{"formula": "bare wurtzite ZnO(10-10)", "case": "C atom (in CH3; bonded to 3 H, and to Zn of the surface) of the adsorbed product of the step InMe3 → InMe2* + Me*, coverage 0.75 per nm²", "xc": "r²SCAN on r²SCAN+rVV10 geometries", "remark": "the product may have lower forms", "initial-state Bader charge of C (no core hole) [e]": -0.29, "C Bader charge (core-hole state, incl. hole charge) [e]": -1.16, "change in adsorbate Bader electron population from the ground state to the core-hole state (overestimates electron transfer)": 0.39}
{"formula": "Ru(0001), with a quarter layer of O in hcp hollows (2×2)", "case": "C atom (in C8H20N2Si; bonded to 3 H and C; one of 4 alike) of reacted SiH2(NEt2)2 (split into C8H20N2Si (on O and Ru) and 2 × H (on Ru)), coverage 0.57 per nm²", "xc": "r²SCAN on r²SCAN+rVV10 geometries", "remark": "other products may be lower", "initial-state Bader charge of C (no core hole) [e]": 0.01, "C Bader charge (core-hole state, incl. hole charge) [e]": -1.07, "change in adsorbate Bader electron population from the ground state to the core-hole state (overestimates electron transfer)": 0.31, "peak-to-peak variation of the initial-state carbon 1s shift among like atoms [eV]": 0.69}
{"formula": "amorphous HfO2 with 6.7 F atoms/nm²", "case": "C atom (bonded to 2 O) of intact adsorbed CO2, at a coverage of 0.84/nm²", "xc": "r²SCAN on r²SCAN+rVV10 geometries", "remark": "one small patch, and a learned potential made the glass; the surface is metastable, as it has a lower form; a bond of the surface opens; less sure, as electrons probably drifted into a level that the hole pulls down", "C Bader charge (core-hole state, incl. hole charge) [e]": 1.10, "change in adsorbate Bader electron population from the ground state to the core-hole state (overestimates electron transfer)": 0.43}
{"formula": "pristine (0001) facet of β-phase Si3N4", "case": "C atom (bonded to H and 2 C; C-C 1.36 to 1.42 Å; one of 2 alike) of intact adsorbed HfCp(NMe2)3, at a coverage of 0.67/nm²", "xc": "r²SCAN on r²SCAN+rVV10 geometries", "remark": "the surface is metastable, as it has a lower form; partly dissociated, with a bond stretched by over 18%; at best metastable, as a reacted form is lower", "initial-state Bader charge of C (no core hole) [e]": -0.08, "C Bader charge (core-hole state, incl. hole charge) [e]": -1.26, "change in adsorbate Bader electron population from the ground state to the core-hole state (overestimates electron transfer)": 0.23, "peak-to-peak variation of the initial-state carbon 1s shift among like atoms [eV]": 0.34}